DFT (r2SCAN) gives YAlC in Cmcm, no. 63 a degree of elongation of the equilibrium particle shape of 1.06, a Wulff shape flatness of 1.062, an area fraction of the dominant facet family in the Wulff shape of 47 %, an area-weighted mean surface energy from the Wulff construction of 1.39 J m⁻², an E$_{form}$ (5 nm NP) of -0.317 eV atom⁻¹ and a degree of sphericity of the equilibrium crystal habit of 0.88.

DFT (r2SCAN) predicts that YHf$_2$N$_3$ in P$\bar{3}$m1, no. 164 has a degree of elongation of the equilibrium particle shape of 1, a Wulff shape flatness of 1.01, an area fraction of the dominant facet family in the Wulff shape of 94 %, an area-weighted mean surface energy from the Wulff construction of 1.557 J m⁻², an E$_{form}$ (5 nm NP) of -1.766 eV atom⁻¹ and a degree of sphericity of the equilibrium crystal habit of 0.82.

DFT (r2SCAN) gives K$_2$Ca$_2$IrO$_6$ in C2/m, no. 12 a degree of elongation of the equilibrium particle shape of 1.08, a Wulff shape flatness of 1.739, an area fraction of the dominant facet family in the Wulff shape of 38 %, an area-weighted mean surface energy from the Wulff construction of 0.60 J m⁻², an E$_{form}$ (5 nm NP) of -1.908 eV atom⁻¹ and a degree of sphericity of the equilibrium crystal habit of 0.85.

DFT (r2SCAN) predicts that MnV2TeO7 in P-1 has a degree of elongation of the equilibrium particle shape of 1.3, a Wulff shape flatness of 2.196, an area fraction of the dominant facet family in the Wulff shape of 56 %, an area-weighted mean surface energy from the Wulff construction of 0.50 J m⁻², an E$_{form}$ (5 nm NP) of -2.079 eV atom⁻¹ and a degree of sphericity of the equilibrium crystal habit of 0.76.

DFT (r2SCAN) predicts that NiPt4Zn3 in I4/mmm has a degree of elongation of the equilibrium particle shape of 1, a Wulff shape flatness of 1.11, an area-weighted mean surface energy from the Wulff construction of 1.675 J m⁻², an E$_{form}$ (5 nm NP) of -0.316 eV atom⁻¹ and a degree of sphericity of the equilibrium crystal habit of 0.93.

DFT (r2SCAN) predicts that BiF$_3$ in Pnma, no. 62 has a degree of elongation of the equilibrium particle shape of 1.017, a Wulff shape flatness of 1.12, an area fraction of the dominant facet family in the Wulff shape of 33 %, an area-weighted mean surface energy from the Wulff construction of 0.46 J m⁻², an E$_{form}$ (5 nm NP) of -2.562 eV atom⁻¹ and a degree of sphericity of the equilibrium crystal habit of 0.95.

r²SCAN+rVV10 predicts that Sc$_3$SnB in Pm$\bar{3}$m, no. 221 has a degree of elongation of the equilibrium particle shape of 1, a Wulff shape flatness of 1, an area fraction of the dominant facet family in the Wulff shape of 50 %, an area-weighted mean surface energy from the Wulff construction of 1.71 J m⁻², an E$_{form}$ (5 nm NP) of -0.429 eV atom⁻¹ and a degree of sphericity of the equilibrium crystal habit of 0.93.

DFT (r2SCAN) gives YSc$_3$O$_6$ in P2$_1$/m, no. 11 a degree of elongation of the equilibrium particle shape of 1.18, a Wulff shape flatness of 1.02, an area fraction of the dominant facet family in the Wulff shape of 30 %, an area-weighted mean surface energy from the Wulff construction of 1.377 J m⁻², an E$_{form}$ (5 nm NP) of -3.691 eV atom⁻¹ and a degree of sphericity of the equilibrium crystal habit of 0.92.